First-principles data

Calculations on the Au overlayer formed on Pd(100) at T = 342 K and F = 0.05 ML s⁻¹ with PBE barriers and bonds in kinetic Monte Carlo yield a log₁₀(N_isl/cm⁻²) of 12.44 and a bare seed fraction at 1 ML of 2.92 %.
With PBE barriers and bonds in kinetic Monte Carlo, we obtain for the Cu/Pd(100) system at a strain of −2%, a growth temperature of 405 K and a deposition flux of 0.02 monolayers/s a log₁₀(N_isl/cm⁻²) of 12.11 and a bare seed fraction at 1 ML of 0.360 %.
Calculations on the Ag/Pd(100) system at a strain of +2%, a growth temperature of 297 K and a deposition flux of 0.5 monolayers/s with PBE barriers and bonds in kinetic Monte Carlo yield a log₁₀(N_isl/cm⁻²) of 12.93 and a bare seed fraction at 1 ML of 6.88 %.
Calculations on Pd/Pd(100) at −2% strain, 530 K and 0.5 ML/s with PBE barriers and bonds in kinetic Monte Carlo yield a log₁₀(N_isl/cm⁻²) of 12.03 and a bare seed fraction at 1 ML of 3.65 %.
Calculations on Ag/Ag(100) at −2% strain, 210 K and 0.1 ML/s with PBE barriers and bonds in kinetic Monte Carlo yield a log₁₀(N_isl/cm⁻²) of 13.09 and a bare seed fraction at 1 ML of 13.5 %.
Calculations on Al/Al(100) at −2% strain, 290 K and 3 ML/s with PBE barriers and bonds in kinetic Monte Carlo yield a log₁₀(N_isl/cm⁻²) of 13.15 and a bare seed fraction at 1 ML of 9.84 %.